Simulation summary

Calculations on WF6 on the Si-precovered (14.5 atoms nm⁻²), Si-terminated tetragonal WSi2(112) surface (surface cell area 1.24 nm²) with rev-vdW-DF2 (remark: this method missed its lab check on clean surfaces; an adsorbed state may be short-lived; the search may have missed a lower arrangement of the layer) yield a ΔE_ads (negative for stable adsorption) of -0.44 eV.
Calculations on the etch step CCl4(g) → CCl3 (on 1 Ir) + Cl (on 1 Ir), where the CCl3 is held only through its Cl, with no bond from its C to the surface (CCl4 breaking its C-Cl bond) on pristine IrO2(110) surface (1.20 nm² surface cell) with r2SCAN+rVV10 (remark: not checked against measurements) yield an activation barrier relative to the adsorbed state of 0.20 eV, a saddle-point energy relative to the separated reactants of -1.76 eV and an Ea,overall (largest rise from any state to a later one) of 0.20 eV.
With r2SCAN on HSE06 geometries, we obtain for La on Al's site next to interstitial O in alpha-Al2O3 (R-3c) (charge +2, spin 1, about C1 symmetry, nucleus: O with 3 Al at 1.85 to 1.95 Å and 1 La at 2.54 Å, 6.03 Å from the atom with the most spin) an electric quadrupole interaction constant eQV_zz/h of O-17 of 2.11 MHz and a Voronoi spin population of the atom of 0.083 electrons.
Calculations on a pair made of N substituting for O and Ta substituting for Hf in monoclinic hafnium oxide (P21/c) (charge -1, spin 1/2, on the O site with 4 Hf at a mean 2.20 Å, about C1 symmetry, nucleus: O with 3 Hf at 2.14 to 2.22 Å and 1 Ta at 2.18 Å, 2.18 Å from the atom with the most spin) with HSE06 yield a Fermi contact hyperfine coupling a_iso of ¹⁷O of 0.68 MHz, an A_dip(¹⁷O) (A∥ = A_iso + 2A_dip) of -5.26 MHz, an electric quadrupole interaction constant eQV_zz/h of O-17 of -1.38 MHz, an asymmetry of the EFG tensor of 0.38, a Voronoi spin population of the atom of 0.050 electrons and an integrated p spin density inside the atomic PAW sphere of 0.011 electrons.
With r2SCAN, we obtain for an O atom (bonded to 1 In, 1 Ga and 1 Zn; 3.80 Å from the defect) at interstitial H (charge +1; as a hydroxyl; nearest metals Ga at 2.2 Å, Zn at 2.4 Å, Zn at 2.4 Å, Zn at 2.5 Å and In at 2.7 Å) in InGaZnO4 (amorphous, quench rate = 3 K/ps) (remark: not checked against measurements; a learned potential made the glass; without the cell's charged background, about 0.2 eV higher per unit of positive charge; with the core hole its sign may differ) an O 1s XPS binding energy shift (initial-state approximation) referenced to the mean of all O sites in the defect-free film of 0.27 eV and an initial-state ΔBE(O 1s) vs. the same atom without the defect of 0.08 eV.
With HSE06, we obtain for the In–vacancy pair in germanium (at the measured lattice, charge -2, spin 1/2, about C2h symmetry, nucleus: In with 6 Ge at 2.83 to 2.86 Å, part of the defect, 2.85 Å from the atom with the most spin) (remark: probably depends on the cell's size; sensitive to the k-mesh; the isotropic part lacks core polarization) an isotropic hyperfine coupling constant a_iso for ¹¹⁵In of -270 MHz and a b(¹¹⁵In) (A∥ = a + 2b) of 2.46 MHz.
With RPBE//r2SCAN+rVV10, we obtain for the reaction Co* + 2 Cl* + Hhfac(g) → CoCl(hfac)(g) + HCl(g) at the added Co atom (originally bonded to 4 Cl) on CoCl2(10-14) with a single CoCl2 unit added (1.49 nm² surface cell) (remark: r2SCAN+rVV10 missed its lab check on which materials etch; its electronic state is in doubt) a net reaction energy per atom removed of 0.21 eV.
With PBEsol on HSE06 geometries, we obtain for Sn substituting for Y in cubic yttrium oxide (charge -2, spin 1/2, on the Y site with 6 O at a mean 2.28 Å, about C3 symmetry, nucleus: O with 3 Y at 2.18 to 2.29 Å and 1 Sn at 2.39 Å, 2.39 Å from the atom with the most spin, mean of 3 alike) (remark: this charge is never the stable one) a Fermi contact hyperfine coupling a_iso of ¹⁷O of -1.22 MHz, an A_dip(¹⁷O) (A∥ = A_iso + 2A_dip) of -3.50 MHz, an electric quadrupole interaction constant eQV_zz/h of O-17 of -1.68 MHz and a Voronoi spin population of the atom of 0.033 electrons.